DFT results

| compound | space group | method | remark | E_f [eV/atom] |
|---|---|---|---|---|
| Au4Zn4Ge | No. 139 | hybrid DFT (HSE06) | - | -0.07 |
| Sr2RuAlO6 | No. 225 | DFT (LDA) | not the ground state; doubtful: it includes the strain energy of another functional's geometry | -2.76 |